DFT results

According to DFT-PBEsol, diffusion of the interstitial N along the coincidence interface of RhAl(110) with O-terminated α-quartz SiO2(0001) (periodic interface cell with 10:6 surface cells, 0° between the lattices, SiO2 strain 0.9% × -1.1%) (remark: the same calculation in r2SCAN missed its lab check; an idealized interface; metastable, as the host can rebuild around the defect) has a segregation energy from the same defect in bulk RhAl (negative if bound) of -3.26 eV.

At the r2SCAN ΔSCF on r2SCAN+rVV10 geometries level, a C atom (in C5H5Mg; bonded to H, 2 C and Mg; one of 5 alike) of the adsorbed product of the step N-H* + MgCp2 → N-Mg(C5H5)* + CpH on TiN(111) with a complete NH monolayer at the would-be N positions (surface concentration Γ = 1.08 nm⁻²) (remark: not checked against measurements; an idealized termination; the product may have lower forms; the hole is probably overscreened in this small cell) shows a core-level C 1s binding-energy shift (relative to C bonded to H, 2 C and Mg in gaseous MgCp2, after adding the adsorbate-free surface's work function) of -2.41 eV and a final-state (screening) part of the C 1s shift (relative to C bonded to H, 2 C and Mg in gaseous MgCp2, after adding the adsorbate-free surface's work function) of -1.35 eV.

At the PBE0-D3(BJ)//ωB97X-D3(BJ) level, Ni(tmeda)Cl2 + NH2 → Ni(CH3N(CH3)CH2CHN(CH3)CH3)Cl2 + NH3 (gas-phase abstraction) (tmeda: tetramethylethylenediamine) (remark: the same calculation in ωB97M-V missed its lab check on activation energies; spin-contaminated) shows an activation enthalpy at 298 K (from separated reactants, doublet path) of 74.5 kJ/mol.

According to r2SCAN on HSE06 geometries, Y_La–Y_La in hexagonal La2O3 (charge +1, spin 1/2, about Cs symmetry, nucleus: La with 7 O at 2.31 to 3.07 Å, 3.07 Å from the atom with the most spin, mean of 2 alike) (remark: the isotropic part lacks core polarization) has an isotropic ¹³⁹La hyperfine coupling a of -3.85 MHz and an axial ¹³⁹La hyperfine coupling b (A∥ = a + 2b) of 4.00 MHz.

According to DFT-HSE06, Sn_Hf–N_O in monoclinic HfO2 in P21/c, No. 14 (most stable configuration of each charge state) (remark: a charge isn't stable at this strain; not checked against measurements) has a change in formation energy at +2% biaxial strain in the (001) plane (charge +1, Fermi level at the valence band top) of -2 meV.

At the PBEsol ΔSCF on r2SCAN+rVV10 geometries level, a Hf atom (in C9H24HfN3; bonded to 3 N, and to 2 Cl and O of the surface) of the adsorbed product of the step O-H* + Hf(NEtMe)4 → O-Hf(NEtMe)3* + HNEtMe on chlorinated α-Al2O3(0001), with 5.1 terminal Cl and 5.1 bridging OH per nm² (surface concentration Γ = 0.73 nm⁻²) (remark: its lab check passed, but had no case like this; its calibration, in a metal, may not carry over; the product may have lower forms; less sure for a transition metal in a compound) shows a core-level Hf 4f7/2 binding energy (from the vacuum level of the adsorbate-free surface, calibrated to one measured line) of 23.20 eV.

According to HSE06 on r2SCAN geometries, AlN (P63mc) with Ga on 2.78% of the Al sites (1.3×10²¹ cm⁻³) (periodic array of neutral dopants, at the undoped r2SCAN lattice, no spin-orbit coupling) (remark: not checked against measurements) has a dopant scattering potential for electrons (rms matrix element times cell volume, between states 0.63 Å⁻¹ apart and 0.80 eV from the band edge) of 22 eV Å³.

According to rev-vdW-DF2 on r2SCAN+rVV10 geometries, the reaction Si-H + H2S → Si-SH + H2 of one molecule with one Si-H bond in a-SiC:H with 42 at.% H (modeled as Si40C44H60) (scissile bond 1.5 Å, one site picked for a low-lying TS, Si reaction center bound to 1 H and 3 C, departing H bound to 1 Si) (remark: not checked against measurements; the glass is a bond-switching model) has an energy of the molecule beside the bond before it reacts (relative to the free gas and the empty glass) of 0.01 eV.

At the HSE06+D3(BJ)//r2SCAN+rVV10 level, an adsorbed Pt4 cluster on otherwise adsorbate-free wurtzite ZnO(10-10) (most favorable adsorption geometry found, cluster unreacted with the surface) (remark: the same calculation in r2SCAN+rVV10 missed its lab check; the intact adatom is only metastable; rests on an intact structure that is metastable against reacting with the surface) shows a binding energy per atom against isolated adatoms (positive if bound) of 1.11 eV.

At the rev-vdW-DF2 level, chd adsorbed on Mo(110) precovered with 2.3 (Cp) per nm² (1.75 nm² cell, chd: 1,3-cyclohexadiene) shows a net Bader charge on the adsorbate of -1.04 e, a work function change on adsorption of 0.04 eV and a highest harmonic wavenumber of the adsorbate of 3059 cm-1.

According to HSE06 on r2SCAN geometries, a Zn atom (bonded to 4 O; 3.41 Å from the defect) at interstitial H (charge +1; as a hydroxyl; nearest metals Ga at 2.4 Å, Ga at 2.5 Å, Zn at 2.8 Å, Zn at 2.8 Å and Ga at 3.0 Å) in Ga-Zn-O in the amorphous phase (Ga:Zn at. ratio 1:1) (remark: such values missed their lab check; a learned potential made the glass) has a quadrupole coupling C_Q of ⁶⁷Zn of 17.6 MHz.

At the DFT-r2SCAN level, the Σ3 (111)[1-10] symmetric tilt grain boundary in fluorite NiSi2 (pulled along its normal at 0 K with the lateral lattice held, 30-site bicrystal 3.8 Å across at its narrowest with boundaries 16 Å apart, 450 eV cutoff) (remark: not checked against measurements; usually a few % past an instability) shows an ideal tensile strength (the highest normal stress) of 14.3 GPa.

At the DFT-r2SCAN level, a Ga atom (bonded to 4 O; 2.55 Å from the defect) at interstitial H (charge +1; as a hydroxyl; nearest metals Ga at 2.3 Å, Zn at 2.4 Å, Ga at 2.5 Å, Ga at 2.5 Å and Zn at 2.6 Å) in Ga-Zn-O in the amorphous phase (Ga:Zn at. ratio 2:1) (remark: such values missed their lab check; a learned potential made the glass) shows a quadrupole coupling C_Q of ⁷¹Ga of 12.7 MHz and a field-gradient asymmetry η of 0.70.

At the DFT-HSE06 level, monoclinic (P21/c) ZrO2 with Al on 3.12% of the cation sites and Cl on 1.56% of the anion sites (stress-free, one quasi-random Zr31AlO63Cl cell) (remark: not checked against measurements) shows a theoretical band gap (counting any defect levels) of 5.34 eV.

At the DFT-r2SCAN level, gold diffusing interstitially in bixbyite Y2O3 (path: the lowest for long-range travel, charge -1) (remark: a rival form or path lies close; not checked against measurements) shows a migration volume (positive if pressure raises the barrier) of -2.7 Å³, a slope of the migration barrier with tensile biaxial strain in the (001) plane (minimum over orientations) of -37 meV/%, a slope of the migration barrier with tensile biaxial strain in the (001) plane (maximum over orientations) of 142 meV/%, a slope of the migration barrier with tensile strain under uniaxial stress along [110] (minimum over orientations) of -67 meV/% and a slope of the migration barrier with tensile strain under uniaxial stress along [110] (maximum over orientations) of 87 meV/%.

According to ωB97X-D3(BJ), the product complex of the gas-phase reaction Ru(EtCp)(dmpd) + Si(NH2)4 → Ru(dmpd)(NH2) + Si(NH2)3(cyclo[C(CH2CH3)CHCHCHCH]) (singlet; second reactant: a molecular model of an amino group; surface modeled: silicon nitride; dmpd: 2,4-dimethylpentadienyl) has an entropy at 298 K and 1 bar relative to the separated reactants of -211.2 J/(mol K), a Ru-N distance (shorter additional bond between the two reactants) of 2.19 Å, a Ru-N Mayer bond order (shorter additional bond between the two reactants) of 0.39, a Ru-N distance (longer additional bond between the two reactants) of 2.21 Å, a Ru-N Mayer bond order (longer additional bond between the two reactants) of 0.36 and a total Hirshfeld charge on the first reactant's atoms of -0.13 e.